First-principles data

Compound & Space group & Case & Theory & Remark & Result \\
\hline
monoclinic Cu$_{2}$AlGaO$_{4}$ & P2/m & 1/1 superlattice & TPSS & - & electron effective mass 0.57 m₀ \\
orthorhombic HfZrTi$_{2}$Ir$_{2}$ & Imm2 & 1/1 superlattice & vdW-DF-C09 & - & calculated band gap 0.00 eV \\
monoclinic ordered Si$_{0.5}$Ge$_{0.5}$O$_{2}$ & P2$_{1}$ & 2/2 superlattice & HSE06 & - & density 2.967 g/cm³; mean nearest-neighbor separation 1.652 angstrom; lattice parameter along the a axis 5.077 angstrom; length of lattice vector b 5.106 angstrom; unit-cell parameter c 7.113 angstrom; ∠(a, c) of the conventional cell 90.17 ° \\
tetragonal BaPdRuSi$_{2}$ & I-4m2 & - & r²SCAN & - & spectral reflectance at 589 nm 43.92 %; RI at 589 nm 2.769; absorption index k at 589 nm 2.354; RI at 193 nm 1.758; absorption index k at 193 nm 1.389 \\
orthorhombic Li$_{4}$CaPbP$_{2}$H$_{2}$ & Amm2 & 1/1 superlattice & r²SCAN & - & enthalpy of formation -0.60 eV per atom \\
monoclinic MnFe$_{3}$PdNi & Pm & - & PBEsol+DMFT & - & calculated band gap 0.00 eV \\
Ag2BiSb & Pmma & 1 + 1 superlattice & r²SCAN & - & avg. distance from Sb to its 12 NNs 3.494 angstrom \\
ZrSnS2Te2 & Cm & - & rVV10 & - & enthalpy of formation -0.75 eV per atom \\
hexagonal VPt$_{2}$Ga & P6$_{3}$/mmc & - & LDA & - & atomic volume 15.0 Å^3/atom \\
orthorhombic CoRhPt$_{4}$ & Cmme & 2/2 superlattice & PET-OMat-S (machine-learned potential) & - & atomic volume 14.7 Å^3/atom \\
tetragonal CsAgCdSe$_{2}$ & I-4m2 & - & LDA & doubtful: it includes the strain energy of another functional's geometry & enthalpy of formation -0.65 eV per atom \\
trigonal HfNiCuAl & P-3m1 & - & MGGAC & - & calculated band gap 0.00 eV \\